Calculated properties

- Y2Au4ZnIn (P4/mmm): r2SCAN mean Bader charge (Y) 1.79 e, mean Bader charge (Au) -1.07 e, mean Bader charge (Zn) 0.34 e, mean Bader charge (In) 0.36 e
- tetragonal Ni<sub>9</sub>InAl<sub>2</sub> intermetallic (P4/mmm): r2SCAN mean Bader charge (Ni) -0.51 e, mean Bader charge (In) 0.55 e, mean Bader charge (Al) 2.03 e